Relaxed structures from a DFT study of interstitial He at the Si core of the basal 90° Shockley partial in SiC (P63mc)

They can include metastable forms and reference structures, such as a clean host or a free molecule. Learned potentials proposed many of the starting structures, and made any amorphous part.

The defect in the dipole's cell (C448HeSi448), relaxed in r2SCAN:
897
Lattice="19.5304 -20.1947 -1.4829 17.7455 20.1947 1.5496 0 0 12.3107" pbc="T T T"
C 7.013 -2.979 -0.085
Si 5.335 -2.253 -0.105
C 19.103 -17.971 -0.036
Si 20.901 -17.346 -0.037
C 20.984 -15.452 -0.012
C 15.689 -15.424 -0.015
Si 17.462 -14.802 -0.009
Si 22.776 -14.827 -0.005
C 17.499 -12.908 0.013
C 22.814 -12.921 0.022
Si 15.736 -12.276 0.014
Si 21.041 -12.287 0.02
Si 26.389 -12.314 0.045
C 10.429 -10.414 0.024
C 15.736 -10.396 0.033
C 21.052 -10.391 0.04
Si 13.963 -9.778 0.034
Si 19.272 -9.76 0.041
Si 24.619 -9.748 0.049
C 8.648 -7.951 0.005
C 29.974 -7.824 0.05
Si 10.42 -7.356 0.038
C 31.817 -5.317 0.023
Si 6.936 -4.852 -0.033
Si 28.183 -4.572 0.035
C 33.767 -2.827 -0.011
C 28.175 -2.594 0
Si 32.018 -2.185 -0.035
C 26.399 -10.396 0.051
C 13.941 -7.9 0.052
C 19.25 -7.864 0.061
C 24.616 -7.83 0.064
Si 15.696 -7.259 0.061
Si 21.022 -7.231 0.067
Si 26.4 -7.176 0.065
C 10.412 -5.507 0.062
C 15.644 -5.375 0.086
C 20.968 -5.339 0.088
C 26.385 -5.255 0.08
Si 12.139 -4.819 0.086
Si 17.392 -4.728 0.092
Si 22.737 -4.693 0.095
C 12.084 -2.934 0.134
C 17.277 -2.835 0.116
C 22.619 -2.799 0.126
Si 15.481 -2.219 0.126
Si 20.792 -2.187 0.12
Si 26.227 -2.074 0.131
C 20.574 -0.304 0.14
Si 18.768 0.323 0.13
Si 10.321 -2.407 0.157
C 15.254 -0.334 0.154
Si 13.427 0.278 0.199
Si 24.044 0.37 0.198
C 25.839 -0.218 0.304
C 9.897 -0.573 0.453
C 8.31 -0.558 1.1
C 4.439 -2.875 1.446
Si 7.891 -2.391 1.441
Si 2.716 -2.214 1.449
C 2.933 -0.318 1.409
C 29.588 -0.154 1.36
Si 4.76 0.293 1.363
Si 31.407 0.39 1.438
C 4.939 2.184 1.428
Si 6.778 2.768 1.437
Si 18.245 -17.334 1.505
C 23.657 -15.471 1.53
C 18.328 -15.442 1.526
Si 14.833 -14.776 1.528
Si 20.11 -14.813 1.531
C 14.857 -12.893 1.55
Si 7.767 -7.35 1.538
C 7.78 -5.494 1.521
C 31.005 -2.758 1.529
Si 34.681 -2.188 1.526
Si 29.185 -2.047 1.541
C 34.882 -0.293 1.488
Si 36.685 0.332 1.498
C 31.584 2.277 1.5
Si 33.359 2.882 1.512
Si 28.163 3.027 1.531
C 6.82 4.676 1.493
C 28.176 4.874 1.543
Si 29.947 5.453 1.54
C 12.207 9.777 1.549
Si 10.43 10.439 1.542
Si 15.777 10.406 1.55
C 15.801 12.307 1.528
C 21.1 12.283 1.533
Si 17.586 12.93 1.525
Si 22.872 12.887 1.534
Si 12.244 12.974 1.526
C 17.647 14.823 1.503
C 22.91 14.764 1.51
Si 14.109 15.473 1.499
Si 19.437 15.451 1.499
C 19.558 17.349 1.467
Si 17.815 17.994 1.467
C 20.151 -12.913 1.554
C 25.488 -12.945 1.576
Si 13.091 -12.271 1.552
Si 18.383 -12.283 1.555
Si 23.712 -12.295 1.566
C 13.088 -10.405 1.568
C 18.388 -10.394 1.575
C 23.725 -10.389 1.583
Si 11.313 -9.805 1.566
Si 16.613 -9.765 1.577
Si 21.942 -9.755 1.583
Si 27.292 -9.747 1.593
C 11.302 -7.944 1.577
C 16.588 -7.875 1.597
C 21.928 -7.851 1.602
C 27.297 -7.818 1.6
Si 13.054 -7.297 1.593
Si 18.352 -7.243 1.603
Si 23.707 -7.21 1.607
Si 29.081 -7.169 1.588
C 13.019 -5.424 1.62
C 18.294 -5.355 1.626
C 23.665 -5.31 1.627
C 29.093 -5.234 1.576
Si 9.543 -4.917 1.602
Si 14.752 -4.752 1.63
Si 20.053 -4.714 1.632
Si 30.927 -4.657 1.561
Si 25.445 -4.645 1.63
C 10.51 2.085 1.649
C 21.247 2.23 1.647
C 26.427 2.392 1.64
Si 12.303 2.769 1.648
Si 17.7 2.837 1.641
Si 22.984 2.877 1.647
C 12.237 4.672 1.604
C 17.614 4.726 1.612
C 22.92 4.761 1.612
Si 8.627 5.287 1.561
Si 14.02 5.331 1.604
Si 19.378 5.365 1.608
Si 24.662 5.433 1.597
C 8.636 7.219 1.554
C 13.992 7.239 1.578
C 19.339 7.257 1.584
C 24.642 7.303 1.579
C 29.954 7.322 1.56
Si 12.204 7.864 1.569
Si 17.558 7.879 1.578
Si 22.868 7.895 1.58
Si 28.179 7.923 1.563
C 17.551 9.77 1.556
C 22.856 9.767 1.563
Si 21.089 10.397 1.556
Si 26.397 10.381 1.566
C 9.558 -3.087 1.667
C 14.651 -2.859 1.663
C 19.933 -2.821 1.656
C 25.35 -2.746 1.668
Si 12.868 -2.26 1.682
Si 18.124 -2.202 1.657
Si 23.485 -2.156 1.669
C 17.919 -0.316 1.671
C 23.214 -0.279 1.721
Si 16.105 0.309 1.683
Si 21.415 0.338 1.683
C 15.937 2.201 1.651
C 12.577 -0.377 1.765
Si 10.705 0.186 1.892
Si 26.615 0.548 1.893
Si 7.493 0.207 2.747
Si 28.814 0.575 2.847
C 5.621 -0.36 2.873
C 19.104 -17.971 3.041
Si 20.902 -17.346 3.041
Si 6.936 -4.852 3.044
C 7.013 -2.979 2.993
Si 5.335 -2.253 2.973
C 32.24 -0.263 2.983
Si 2.075 0.321 2.957
Si 34.038 0.348 3.022
C 7.685 2.105 2.967
C 2.241 2.213 2.98
C 34.205 2.239 3.048
Si 4.056 2.826 2.975
Si 30.765 2.948 3.048
Si 5.93 5.333 3.033
C 14.98 14.836 3.044
C 20.291 14.807 3.043
Si 22.072 15.422 3.04
Si 16.783 15.463 3.039
C 16.904 17.361 3.014
C 20.984 -15.452 3.066
C 15.689 -15.425 3.063
Si 17.462 -14.802 3.068
Si 22.776 -14.827 3.073
C 17.499 -12.908 3.09
C 22.815 -12.922 3.099
Si 15.736 -12.276 3.092
Si 21.041 -12.287 3.098
Si 26.389 -12.314 3.123
C 10.429 -10.414 3.102
C 15.736 -10.396 3.111
C 21.052 -10.391 3.117
C 26.399 -10.396 3.129
Si 13.963 -9.778 3.111
Si 19.272 -9.76 3.119
Si 24.619 -9.748 3.126
C 8.648 -7.95 3.083
C 13.941 -7.9 3.13
C 19.25 -7.864 3.139
C 24.615 -7.831 3.142
C 29.974 -7.825 3.127
Si 10.42 -7.356 3.116
Si 15.696 -7.259 3.139
Si 21.022 -7.231 3.144
Si 26.399 -7.178 3.143
C 10.413 -5.507 3.14
C 31.815 -5.319 3.102
Si 28.178 -4.58 3.116
C 33.741 -2.813 3.067
C 28.16 -2.606 3.092
Si 31.971 -2.151 3.051
C 29.002 2.415 3.055
Si 9.545 2.692 3.139
C 9.528 4.626 3.118
C 14.935 4.709 3.149
C 25.544 4.834 3.137
C 30.812 4.82 3.074
Si 11.32 5.296 3.133
Si 16.709 5.353 3.145
Si 22.029 5.382 3.146
Si 27.298 5.47 3.093
C 11.31 7.22 3.11
C 16.671 7.251 3.121
C 21.995 7.268 3.122
C 27.294 7.33 3.101
Si 9.531 7.866 3.094
Si 14.884 7.872 3.114
Si 20.219 7.883 3.119
Si 25.519 7.915 3.113
C 9.537 9.789 3.082
C 14.882 9.771 3.092
C 20.207 9.767 3.098
C 25.511 9.775 3.106
Si 13.105 10.415 3.085
Si 18.438 10.403 3.091
Si 23.737 10.387 3.099
C 13.128 12.327 3.067
C 18.459 12.298 3.068
C 23.74 12.26 3.079
Si 14.922 12.941 3.064
Si 20.235 12.918 3.067
C 15.644 -5.375 3.164
C 20.968 -5.339 3.166
C 26.382 -5.257 3.158
Si 12.139 -4.818 3.163
Si 17.392 -4.728 3.169
Si 22.737 -4.693 3.173
C 12.084 -2.934 3.211
C 17.276 -2.835 3.194
C 22.619 -2.799 3.203
Si 10.321 -2.407 3.235
Si 15.481 -2.219 3.204
Si 20.791 -2.187 3.198
Si 26.216 -2.075 3.213
C 15.254 -0.334 3.231
C 20.573 -0.304 3.218
Si 18.768 0.323 3.208
C 13.245 2.17 3.2
C 18.604 2.215 3.184
C 23.864 2.26 3.192
Si 15.019 2.818 3.184
Si 20.355 2.851 3.181
Si 25.566 2.973 3.177
C 20.274 4.737 3.152
Si 13.427 0.279 3.277
Si 24.039 0.369 3.275
C 25.828 -0.222 3.382
C 9.897 -0.573 3.53
C 8.31 -0.558 4.178
C 29.622 -0.191 4.395
Si 4.761 0.293 4.441
C 4.44 -2.876 4.524
Si 7.891 -2.391 4.519
Si 2.716 -2.214 4.526
C 2.933 -0.318 4.487
Si 31.413 0.386 4.506
C 4.939 2.184 4.505
Si 6.778 2.768 4.515
C 19.559 17.349 4.545
Si 17.816 17.995 4.546
C 18.009 19.891 4.519
Si 18.245 -17.334 4.583
C 23.657 -15.471 4.608
C 18.328 -15.442 4.604
Si 14.832 -14.777 4.606
Si 20.11 -14.813 4.608
C 14.856 -12.894 4.627
C 20.151 -12.914 4.632
Si 13.091 -12.271 4.629
Si 18.383 -12.283 4.633
Si 23.712 -12.295 4.644
C 13.088 -10.405 4.646
Si 11.313 -9.805 4.644
Si 7.767 -7.35 4.615
C 7.78 -5.494 4.598
Si 30.926 -4.661 4.637
C 30.999 -2.759 4.603
Si 34.673 -2.187 4.6
Si 29.209 -2.048 4.583
C 34.883 -0.293 4.565
Si 36.686 0.332 4.576
C 31.585 2.276 4.578
Si 33.36 2.881 4.589
Si 28.161 3.032 4.611
C 6.82 4.676 4.571
C 28.175 4.877 4.623
Si 8.627 5.287 4.638
Si 29.947 5.454 4.618
C 8.636 7.219 4.632
C 29.953 7.323 4.638
Si 12.204 7.864 4.647
Si 28.179 7.924 4.641
C 12.207 9.777 4.627
C 17.551 9.77 4.634
C 22.856 9.767 4.64
Si 10.43 10.438 4.62
Si 15.777 10.405 4.628
Si 21.089 10.397 4.633
Si 26.397 10.382 4.644
C 15.802 12.307 4.606
C 21.1 12.283 4.61
Si 17.586 12.93 4.603
Si 22.872 12.887 4.612
Si 12.243 12.974 4.603
C 17.647 14.823 4.581
C 22.91 14.764 4.588
Si 14.102 15.483 4.578
Si 19.438 15.451 4.577
C 25.488 -12.945 4.654
C 18.388 -10.394 4.653
C 23.725 -10.389 4.661
Si 16.613 -9.765 4.654
Si 21.942 -9.755 4.661
Si 27.291 -9.747 4.671
C 11.302 -7.944 4.655
C 16.588 -7.875 4.675
C 21.927 -7.851 4.68
C 27.296 -7.819 4.678
Si 13.054 -7.297 4.671
Si 18.352 -7.243 4.681
Si 23.706 -7.21 4.685
Si 29.081 -7.172 4.666
C 13.019 -5.424 4.698
C 18.294 -5.355 4.704
C 23.664 -5.311 4.705
C 29.093 -5.238 4.653
Si 9.543 -4.917 4.68
Si 14.752 -4.752 4.708
Si 20.053 -4.714 4.71
Si 25.444 -4.646 4.709
C 9.558 -3.087 4.745
C 14.651 -2.859 4.74
C 19.932 -2.821 4.734
C 25.346 -2.747 4.748
Si 18.124 -2.202 4.734
Si 23.483 -2.156 4.748
C 17.918 -0.316 4.749
C 10.51 2.085 4.726
C 15.937 2.201 4.729
C 21.246 2.23 4.725
C 26.427 2.393 4.718
Si 12.304 2.769 4.725
Si 17.7 2.837 4.719
Si 22.984 2.877 4.724
C 12.237 4.672 4.682
C 17.614 4.726 4.69
C 22.919 4.762 4.689
Si 14.02 5.331 4.681
Si 19.378 5.365 4.686
Si 24.661 5.433 4.675
C 13.992 7.239 4.656
C 19.339 7.257 4.661
C 24.642 7.303 4.656
Si 17.558 7.879 4.656
Si 22.868 7.895 4.657
Si 12.868 -2.26 4.76
C 12.577 -0.377 4.842
C 23.213 -0.279 4.801
Si 16.105 0.309 4.761
Si 21.414 0.339 4.762
Si 10.705 0.186 4.97
Si 26.62 0.546 4.958
Si 7.493 0.207 5.824
Si 28.831 0.551 5.892
C 5.621 -0.36 5.951
Si 2.075 0.321 6.034
C 7.685 2.105 6.044
C 19.104 -17.971 6.119
Si 20.901 -17.346 6.119
C 20.984 -15.452 6.143
C 15.688 -15.426 6.141
Si 17.462 -14.802 6.146
Si 6.936 -4.852 6.122
C 7.013 -2.979 6.071
C 33.739 -2.813 6.144
Si 5.335 -2.253 6.05
Si 31.97 -2.151 6.127
C 32.24 -0.264 6.056
Si 34.038 0.347 6.099
C 2.241 2.213 6.058
C 34.205 2.238 6.125
C 29.004 2.398 6.124
Si 4.056 2.826 6.053
Si 30.765 2.944 6.124
Si 5.93 5.332 6.111
C 13.128 12.327 6.144
C 18.459 12.298 6.146
Si 14.922 12.942 6.141
Si 20.235 12.918 6.145
C 14.979 14.839 6.12
C 20.291 14.807 6.12
Si 22.072 15.422 6.117
Si 16.781 15.464 6.116
C 16.899 17.362 6.09
Si 22.776 -14.827 6.15
C 17.499 -12.909 6.168
C 22.814 -12.922 6.177
Si 15.736 -12.276 6.17
Si 21.041 -12.287 6.175
Si 26.389 -12.315 6.2
C 10.429 -10.413 6.18
C 15.736 -10.397 6.189
C 21.052 -10.391 6.195
C 26.399 -10.397 6.206
Si 13.963 -9.778 6.189
Si 19.272 -9.761 6.196
Si 24.619 -9.748 6.204
C 8.648 -7.95 6.161
C 13.941 -7.9 6.208
C 19.25 -7.864 6.216
C 24.615 -7.831 6.22
C 29.974 -7.827 6.205
Si 10.42 -7.356 6.193
Si 15.696 -7.259 6.217
Si 21.022 -7.231 6.222
Si 26.399 -7.178 6.221
C 10.412 -5.507 6.218
C 15.644 -5.375 6.242
C 20.967 -5.339 6.244
C 26.383 -5.256 6.235
C 31.815 -5.319 6.177
Si 12.139 -4.818 6.241
Si 17.392 -4.728 6.247
Si 28.18 -4.577 6.189
C 28.168 -2.602 6.154
Si 9.545 2.692 6.216
C 9.528 4.626 6.196
C 14.935 4.709 6.227
C 20.274 4.737 6.229
C 25.543 4.835 6.215
C 30.811 4.818 6.151
Si 11.32 5.296 6.21
Si 16.709 5.353 6.223
Si 22.029 5.382 6.224
Si 27.297 5.473 6.171
C 11.31 7.219 6.187
C 16.671 7.251 6.198
C 21.995 7.268 6.2
C 27.293 7.331 6.179
Si 9.531 7.865 6.171
Si 14.885 7.871 6.192
Si 20.219 7.883 6.197
Si 25.518 7.915 6.191
C 9.537 9.788 6.159
C 14.883 9.771 6.17
C 20.208 9.767 6.176
C 25.51 9.775 6.184
Si 13.105 10.415 6.163
Si 18.439 10.403 6.169
Si 23.737 10.387 6.176
C 23.74 12.26 6.156
Si 22.736 -4.693 6.251
C 12.084 -2.934 6.289
C 17.276 -2.835 6.272
C 22.617 -2.799 6.281
Si 10.321 -2.407 6.312
Si 15.481 -2.219 6.281
Si 20.79 -2.187 6.276
Si 26.222 -2.074 6.287
C 15.254 -0.334 6.309
C 20.573 -0.304 6.296
Si 18.767 0.323 6.286
C 13.245 2.17 6.277
C 18.603 2.215 6.262
C 23.864 2.261 6.269
Si 15.019 2.818 6.262
Si 20.355 2.851 6.259
Si 25.565 2.973 6.254
Si 13.427 0.278 6.354
Si 24.044 0.37 6.352
C 25.839 -0.218 6.456
C 9.897 -0.574 6.608
C 8.31 -0.558 7.255
C 29.62 -0.195 7.461
Si 4.761 0.293 7.518
C 4.44 -2.876 7.601
Si 7.891 -2.391 7.596
Si 2.716 -2.214 7.603
Si 29.21 -2.052 7.647
C 2.933 -0.318 7.564
C 34.883 -0.293 7.642
Si 31.412 0.384 7.58
C 4.939 2.184 7.583
Si 6.778 2.768 7.592
C 6.82 4.676 7.648
C 19.558 17.349 7.622
Si 17.815 17.995 7.622
C 18.009 19.891 7.597
Si 18.244 -17.334 7.66
C 23.657 -15.471 7.685
C 18.328 -15.442 7.681
Si 14.832 -14.777 7.683
Si 20.11 -14.813 7.686
C 14.856 -12.894 7.705
C 20.151 -12.914 7.71
C 25.488 -12.945 7.732
Si 13.091 -12.271 7.707
Si 18.383 -12.284 7.711
Si 23.712 -12.295 7.722
C 13.088 -10.405 7.724
C 18.388 -10.395 7.731
C 23.725 -10.39 7.738
Si 11.313 -9.805 7.722
Si 16.613 -9.765 7.732
Si 21.942 -9.755 7.738
Si 27.291 -9.748 7.749
C 11.302 -7.944 7.733
Si 7.767 -7.35 7.693
Si 13.054 -7.297 7.749
Si 29.081 -7.174 7.742
C 7.78 -5.494 7.676
C 29.094 -5.24 7.728
Si 30.927 -4.664 7.713
C 31 -2.763 7.675
Si 34.675 -2.188 7.676
Si 36.685 0.332 7.653
C 31.585 2.274 7.654
Si 33.359 2.88 7.666
Si 28.161 3.027 7.682
C 28.176 4.874 7.697
Si 8.627 5.287 7.716
Si 29.947 5.453 7.695
C 8.636 7.219 7.71
C 13.992 7.238 7.734
C 19.339 7.257 7.739
C 24.642 7.303 7.734
C 29.953 7.322 7.715
Si 12.204 7.863 7.724
Si 17.558 7.879 7.734
Si 22.868 7.895 7.735
Si 28.179 7.924 7.719
C 12.207 9.776 7.704
C 17.551 9.77 7.711
C 22.856 9.767 7.718
Si 10.43 10.437 7.697
Si 15.777 10.405 7.705
Si 21.089 10.397 7.711
Si 26.397 10.382 7.721
C 15.802 12.307 7.683
C 21.101 12.283 7.688
Si 17.586 12.93 7.68
Si 22.872 12.887 7.69
Si 12.244 12.972 7.68
C 17.647 14.823 7.658
C 22.91 14.764 7.665
Si 14.102 15.483 7.654
Si 19.437 15.451 7.654
C 16.588 -7.875 7.752
C 21.927 -7.851 7.757
C 27.296 -7.82 7.756
Si 18.351 -7.243 7.759
Si 23.706 -7.21 7.762
C 13.019 -5.424 7.776
C 18.294 -5.355 7.782
C 23.664 -5.311 7.783
Si 9.543 -4.917 7.758
Si 14.752 -4.752 7.785
Si 20.053 -4.714 7.788
Si 25.443 -4.646 7.785
C 9.558 -3.087 7.822
C 14.651 -2.859 7.818
C 19.932 -2.821 7.812
C 25.346 -2.746 7.822
Si 12.868 -2.26 7.838
Si 18.124 -2.202 7.812
Si 23.483 -2.156 7.824
C 17.918 -0.316 7.827
Si 16.105 0.309 7.839
Si 21.416 0.338 7.839
C 10.51 2.085 7.804
C 15.937 2.201 7.806
C 21.247 2.229 7.803
C 26.426 2.394 7.794
Si 12.303 2.769 7.803
Si 17.7 2.837 7.797
Si 22.984 2.877 7.802
C 12.237 4.672 7.76
C 17.614 4.725 7.767
C 22.919 4.762 7.767
Si 14.02 5.331 7.759
Si 19.378 5.365 7.763
Si 24.661 5.433 7.752
C 12.577 -0.377 7.92
C 23.217 -0.278 7.877
Si 10.705 0.186 8.048
Si 26.62 0.549 8.036
Si 7.493 0.207 8.902
C 5.621 -0.36 9.029
Si 28.826 0.558 8.955
C 7.013 -2.979 9.148
Si 5.335 -2.253 9.128
C 32.238 -0.269 9.129
Si 2.075 0.321 9.112
C 7.685 2.105 9.122
C 2.241 2.212 9.135
Si 4.056 2.826 9.13
C 19.103 -17.971 9.197
Si 20.901 -17.346 9.196
C 20.984 -15.452 9.221
C 15.688 -15.426 9.218
Si 17.462 -14.803 9.224
Si 22.776 -14.827 9.228
C 17.499 -12.909 9.246
Si 15.736 -12.276 9.247
C 8.648 -7.951 9.238
C 31.818 -5.329 9.25
Si 6.936 -4.852 9.2
C 33.745 -2.816 9.219
C 28.156 -2.614 9.213
Si 31.974 -2.161 9.199
Si 34.036 0.346 9.176
C 34.205 2.237 9.203
C 29.004 2.402 9.197
Si 30.765 2.944 9.2
C 30.811 4.817 9.228
Si 5.93 5.332 9.188
Si 27.298 5.47 9.247
Si 9.531 7.865 9.249
C 9.537 9.788 9.237
C 14.883 9.77 9.247
Si 13.106 10.413 9.24
Si 18.439 10.402 9.246
C 13.129 12.323 9.22
C 18.459 12.298 9.223
C 23.74 12.26 9.234
Si 14.922 12.941 9.217
Si 20.235 12.918 9.222
C 14.98 14.838 9.196
C 20.291 14.807 9.198
Si 22.072 15.422 9.195
Si 16.782 15.463 9.192
C 16.9 17.361 9.166
C 22.815 -12.922 9.255
Si 21.041 -12.287 9.253
Si 26.389 -12.315 9.278
C 10.429 -10.414 9.258
C 15.736 -10.397 9.266
C 21.052 -10.391 9.273
C 26.399 -10.397 9.284
Si 13.963 -9.778 9.267
Si 19.272 -9.76 9.274
Si 24.619 -9.748 9.282
C 13.941 -7.9 9.285
C 19.25 -7.864 9.294
C 24.615 -7.831 9.297
C 29.974 -7.827 9.282
Si 10.42 -7.356 9.271
Si 15.696 -7.259 9.294
Si 21.022 -7.231 9.3
Si 26.398 -7.179 9.298
C 10.412 -5.507 9.295
C 15.644 -5.375 9.319
C 20.967 -5.339 9.322
C 26.382 -5.259 9.312
Si 12.139 -4.819 9.318
Si 17.392 -4.728 9.325
Si 22.737 -4.693 9.329
Si 28.177 -4.584 9.262
C 17.276 -2.835 9.349
C 18.604 2.215 9.34
C 23.864 2.261 9.347
Si 9.545 2.692 9.294
Si 15.019 2.818 9.34
Si 20.355 2.851 9.336
Si 25.566 2.974 9.331
C 9.528 4.626 9.273
C 14.935 4.709 9.304
C 20.274 4.737 9.307
C 25.543 4.835 9.292
Si 11.32 5.296 9.288
Si 16.709 5.352 9.301
Si 22.029 5.382 9.302
C 11.31 7.219 9.265
C 16.671 7.251 9.276
C 21.995 7.268 9.278
C 27.294 7.33 9.256
Si 14.885 7.871 9.269
Si 20.219 7.883 9.274
Si 25.518 7.915 9.269
C 20.208 9.767 9.253
C 25.511 9.775 9.262
Si 23.737 10.387 9.254
C 12.084 -2.934 9.367
C 22.619 -2.799 9.359
Si 10.321 -2.407 9.39
Si 15.481 -2.219 9.359
Si 20.791 -2.187 9.354
Si 26.218 -2.076 9.361
C 15.254 -0.334 9.387
C 20.574 -0.304 9.373
Si 13.427 0.278 9.432
Si 18.768 0.323 9.364
Si 24.046 0.37 9.429
C 13.245 2.17 9.355
C 25.842 -0.218 9.534
C 9.897 -0.574 9.685
C 8.31 -0.558 10.333
C 29.597 -0.189 10.521
C 2.933 -0.318 10.642
Si 4.76 0.293 10.596
Si 31.409 0.384 10.65
Si 18.244 -17.334 10.738
C 4.439 -2.876 10.679
C 31.018 -2.783 10.732
Si 7.891 -2.391 10.674
Si 2.716 -2.214 10.681
Si 29.193 -2.07 10.686
C 34.881 -0.294 10.721
Si 36.685 0.332 10.731
C 4.939 2.184 10.661
C 31.583 2.273 10.731
Si 6.778 2.768 10.67
Si 33.359 2.88 10.744
C 6.82 4.676 10.726
C 17.647 14.823 10.735
C 22.91 14.764 10.743
Si 14.103 15.48 10.73
Si 19.438 15.451 10.731
C 19.559 17.348 10.699
Si 17.816 17.994 10.699
C 18.009 19.891 10.674
C 23.657 -15.471 10.763
C 18.328 -15.442 10.759
Si 14.832 -14.777 10.761
Si 20.11 -14.813 10.764
C 14.857 -12.894 10.783
C 20.151 -12.914 10.787
C 25.488 -12.945 10.809
Si 13.091 -12.271 10.784
Si 18.383 -12.283 10.788
Si 23.712 -12.295 10.8
C 13.088 -10.405 10.801
C 18.388 -10.394 10.808
C 23.725 -10.389 10.816
Si 11.313 -9.805 10.799
Si 16.613 -9.765 10.81
Si 21.942 -9.755 10.816
Si 27.291 -9.747 10.826
C 11.302 -7.944 10.81
C 16.588 -7.875 10.83
C 21.928 -7.851 10.835
C 27.296 -7.819 10.833
Si 7.767 -7.35 10.771
Si 13.054 -7.297 10.826
Si 18.352 -7.243 10.836
Si 23.707 -7.21 10.84
Si 29.08 -7.171 10.82
C 7.78 -5.494 10.754
C 29.094 -5.236 10.805
Si 9.543 -4.917 10.835
Si 30.932 -4.668 10.781
Si 34.681 -2.189 10.75
Si 28.162 3.027 10.758
C 12.237 4.672 10.837
C 17.614 4.725 10.845
C 22.92 4.761 10.845
C 28.176 4.874 10.774
Si 8.627 5.287 10.794
Si 14.02 5.331 10.837
Si 19.378 5.365 10.841
Si 24.662 5.433 10.83
Si 29.947 5.453 10.772
C 8.636 7.219 10.787
C 13.992 7.238 10.811
C 19.339 7.257 10.817
C 24.642 7.303 10.812
C 29.954 7.321 10.793
Si 12.204 7.863 10.802
Si 17.558 7.878 10.811
Si 22.868 7.895 10.813
Si 28.179 7.923 10.796
C 12.207 9.777 10.782
C 17.551 9.77 10.789
C 22.856 9.767 10.796
Si 10.43 10.437 10.775
Si 15.777 10.405 10.782
Si 21.089 10.397 10.789
Si 26.397 10.381 10.799
C 15.802 12.307 10.76
C 21.1 12.283 10.766
Si 17.586 12.93 10.758
Si 22.872 12.887 10.767
Si 12.245 12.968 10.755
C 13.019 -5.424 10.853
C 18.294 -5.355 10.859
C 23.665 -5.31 10.86
Si 14.752 -4.752 10.863
Si 20.053 -4.714 10.865
Si 25.446 -4.646 10.863
C 9.558 -3.087 10.9
C 14.651 -2.859 10.896
C 19.933 -2.821 10.889
C 25.351 -2.745 10.9
Si 12.868 -2.26 10.915
Si 18.124 -2.202 10.89
Si 23.485 -2.156 10.902
C 17.919 -0.316 10.904
Si 16.105 0.309 10.916
Si 21.417 0.338 10.916
C 10.51 2.085 10.881
C 15.937 2.201 10.884
C 21.247 2.229 10.88
C 26.426 2.395 10.872
Si 12.303 2.769 10.881
Si 17.7 2.837 10.874
Si 22.985 2.877 10.88
C 12.577 -0.377 10.998
C 23.218 -0.278 10.955
Si 10.705 0.186 11.125
Si 26.616 0.55 11.118
Si 7.493 0.207 11.98
Si 28.812 0.567 12.047
C 5.621 -0.36 12.107
He 30.295 -1.289 12.19
C 32.242 -0.273 12.213
Si 2.075 0.321 12.19
C 7.685 2.105 12.2
C 2.241 2.212 12.213
Si 4.056 2.826 12.208
C 16.904 17.361 12.243
Si 34.034 0.348 12.256
C 34.205 2.238 12.281
C 29.004 2.407 12.277
Si 30.765 2.944 12.279
C 30.811 4.818 12.306
Si 5.93 5.332 12.266
Si 27.299 5.47 12.325
C 11.31 7.22 12.343
C 27.294 7.329 12.334
Si 9.531 7.865 12.327
Si 14.885 7.871 12.347
Si 25.519 7.914 12.346
C 9.537 9.788 12.315
C 14.883 9.771 12.325
C 20.207 9.767 12.331
C 25.511 9.775 12.339
Si 13.105 10.415 12.318
Si 18.438 10.403 12.324
Si 23.737 10.387 12.332
C 13.128 12.326 12.3
C 18.459 12.298 12.301
C 23.74 12.26 12.312
Si 14.922 12.94 12.295
Si 20.235 12.918 12.3
C 14.981 14.835 12.273
C 20.291 14.807 12.276
Si 22.072 15.422 12.273
Si 16.783 15.463 12.27
C 13.245 2.17 12.433
C 18.604 2.215 12.417
C 23.864 2.261 12.425
Si 9.544 2.692 12.372
Si 15.019 2.818 12.417
Si 20.355 2.851 12.414
Si 25.567 2.973 12.41
C 9.528 4.626 12.351
C 14.935 4.709 12.382
C 20.275 4.737 12.385
C 25.544 4.834 12.37
Si 11.32 5.296 12.366
Si 16.709 5.353 12.378
Si 22.029 5.382 12.379
C 16.671 7.251 12.354
C 21.995 7.268 12.355
Si 20.219 7.883 12.352
C 18.009 19.891 13.752
